Simulation summary

formula & space group & case & method & remark & result & measured \\
\hline
TiPdAu$_3$ & Cm, #8 & - & LDA & - & formation energy per atom -0.46 eV atom⁻¹ & - \\
SrCa3O4 & Pm-3m & - & r2SCAN & - & cell volume per atom 14.7 Å³/atom & - \\
ordered InSe$_{0.25}$S$_{0.75}$ & Pmn2$_1$, #31 & - & r²SCAN+rVV10 & - & ρ 4.36 g/cm3; energy relative to competing phases 143 meV/atom; cohesive energy 3.36 eV atom⁻¹ & - \\
germanium(II) sulfide (GeS) & R$\bar{3}$m, #166 & temperature: 300, bands: hse06, carriers: holes, doping: 19 & strained cells' levels (r²SCAN, without spin-orbit coupling) & - & deformation potential constant for holes 5.4 eV & - \\
NaLi$_3$Be$_2$F$_8$ & Ima2, #46 & - & r²SCAN, of the electrons alone, at long wavelengths & - & Δn 0.002; optical index n 1.374 & - \\
La$_{16}$As$_2$O$_{16}$Te$_3$Se$_2$ & C2/m, #12 & - & Meep, on r²SCAN+rVV10 with the gap of HSE06 & - & wire grid polarizer contrast ratio at 193 nm 37.3 dB; wire-grid polarizer transmittance at 193 nm 24 % & - \\
Sr$_8$Zr$_2$Ta$_{19}$Fe$_{14}$Co$_7$Sn$_5$Sb$_{16}$S$_8$ & Imm2, #44 & - & r2SCAN & - & ρ 9.04 g/cm3; energy relative to competing phases 36 meV/atom; cohesive energy 5.17 eV atom⁻¹ & - \\
LiCd$_2$ & Immm, #71 & - & r2SCAN & - & B$_0$ 41 GPa & - \\
Li$_2$Rh & I4/mcm, #140 & - & r2SCAN & - & cell volume per atom 16.3 Å³/atom & - \\
YPdGeSi & Cmcm, #63 & (111) face & r²SCAN+rVV10 & perhaps lowered by a distortion & surface energy 1.29 J/m² & - \\
Hf$_2$AlC MAX phase & P6$_3$/mmc, #194 & - & r2SCAN & - & cell volume per atom 16.5 Å³/atom & - \\
Ca$_2$AgI$_5$ & C2/m, #12 & - & r2SCAN & - & cell volume per atom 40.6 Å³/atom & - \\
lithium metavanadate (LiVO$_3$) & R3c, #161 & - & r2SCAN & - & G 46 GPa; tensile modulus 121 GPa & - \\
K$_2$PtH$_4$ & P4/mmm, #123 & carriers: electrons & a thermal average over PBEsol's bands (fitted to HSE06's, with spin-orbit coupling) & - & electron conductivity effective mass (HSE06) 0.328 m_0 & - \\
KTlIn$_2$Se$_4$ & I422, #97 & - & r²SCAN+rVV10 & - & B$_0$ 29 GPa & - \\
chalcopyrite CGSe & - & - & r2SCAN & - & G 32 GPa; tensile modulus 84 GPa & - \\
Ca$_2$Ir$_3$In & R$\bar{3}$m, #166 & - & r2SCAN & - & calculated band-gap energy 0.00 eV & - \\
ordered Sn$_{0.25}$Ge$_{0.75}$S & R3, #146 & - & r²SCANh & - & cell volume per atom 24.3 Å³/atom & - \\
W$_3$TeO$_{12}$ & R$\bar{3}$, #148 & - & r²SCAN+U & - & formation energy per atom -1.89 eV atom⁻¹ & - \\
Th$_2$Sn$_5$N$_2$ & I4/mmm, #139 & (001) face & r²SCAN+rVV10 & - & surface energy 0.26 J/m² & - \\
CeV4O12 & Pbcn & - & r2SCAN & - & magnetic moment per atom 0.00 μB per atom & - \\
Ni$_4$VO$_4$(PO$_4$)F$_2$ & Cc, #9 & - & r²SCAN+U & without scattering by spins & lattice thermal conductivity along the a axis at room temperature from the Boltzmann transport equation with r2SCAN+U 4.31 W/(m K); r2SCAN+U phonon thermal conductivity in the b direction at room temperature from the Boltzmann transport equation 4.60 W/(m K); κ$_{ph}$ ∥ c (300 K, BTE, r2SCAN with Hubbard U) 4.34 W/(m K); lattice thermal conductivity along the most conductive direction at room temperature (BTE, r2SCAN+U) 4.99 W/(m K); directionally averaged isotopically pure lattice thermal conductivity κ$_{lat}$ at room temperature from the Boltzmann transport equation with r²SCAN+U 4.57 W/(m K) & - \\
NH$_4$Na$_2$Tl$_3$Be$_2$InAlF$_{14}$ & P1, #1 & - & G0W0@r²SCAN & - & calculated minimum direct G0W0 band gap without excitonic effects 6.67 eV & - \\
Ca3YO4 & Cmmm & - & r2SCAN & - & reflectance difference between polarizations at 633 nm 40 points; average interband ε$_2$ from 800 to 2500 nm 0.6; average 700–1350 nm optical absorption per particle volume for a small spherical nanoparticle in water 53.0 μm² per μm³; average 400–700 nm optical absorption per particle volume for a small spherical nanoparticle in water 9.3 μm² per μm³ & - \\
ScZrC2 & R-3m & - & r2SCAN & - & B$_0$ 191 GPa & - \\
FeAl3 & P42/mnm & - & r2SCAN & - & ρ 3.73 g/cm3; energy relative to competing phases 19 meV/atom; cohesive energy 4.07 eV atom⁻¹ & FeAl3 (C2/m): density = 3.89 g/cm³ \\
Ca$_3$PtI$_3$ & P2$_1$/m, #11 & - & a learned potential, on a structure that the potential relaxed and DFT didn't & - & MLIP-relaxed volume (no DFT relaxation) 33.30 Å³/atom; MLIP formation energy (MLIP-relaxed structure, no DFT relaxation) -1.392 eV atom⁻¹; machine-learned force field energy above the hull of competing phases (MLFF-optimised geometry, not optimised by DFT) 74 meV/atom & - \\
Hg2GeTe4 & I-4 & temperature: 600, bands: hse06, carriers: holes, doping: 19 & perturbation theory (r²SCAN) & - & AMSET input high-frequency relative permittivity 12.8 & - \\
Cu$_9$Sc$_5$Se$_{12}$ & P2, #3 & - & r²SCAN+rVV10 & - & magnetic moment per atom 0.00 μB per atom & - \\
Pt$_7$Al$_3$O$_6$ & P$\bar{3}$m1, #164 & - & r2SCAN & - & ρ 13.72 g/cm3; energy relative to competing phases 39 meV/atom; density of states at the Fermi level 0.62 per eV per atom & - \\
Cs$_3$Bi$_2$NbV$_2$O$_{12}$ & C2/c, #15 & - & r2SCAN & - & ρ 5.42 g/cm3; energy relative to competing phases 30 meV/atom; cohesive energy 5.10 eV atom⁻¹ & - \\
Sc$_{12}$C$_5$S$_7$ & P$\bar{3}$1m, #162 & spin-orbit: if heavy & r2SCAN & - & r2SCAN electron-phonon resistivity at room temperature in the lowest-resistivity direction, including any SOC correction 22.48 μΩ cm; maximum-to-minimum directional resistivity ratio from r2SCAN with any spin-orbit coupling correction 4.75; phonon contribution to the resistivity at 77 K from Ziman's formula with the r2SCAN functional and any spin-orbit coupling (SOC) correction 2.00 μΩ cm; phonon-limited temperature coefficient of resistivity α (300 K) 0.451 % per K; Drude relaxation time at room temperature (r2SCAN, with any spin-orbit correction) 22.8 fs; plasma frequency (r2SCAN, with any SOC correction) 2.65 eV & - \\